Computed values

DFT-PBE gives ordered Cd₀.₅Zn₀.₅Te (R3m, no. 160) ((0001)-plane biaxial strain: -3.6%) a hole conductivity effective mass (directional harmonic mean) of 0.166 m_e, an elastic strain energy of 21.44 meV per atom and a direction-averaged in-plane stress σip (positive for tension) of -2.927 GPa. DFT-PBE predicts that CdInS₂Br (C2/m, no. 12) has a calculated band-gap energy of 1.4 eV.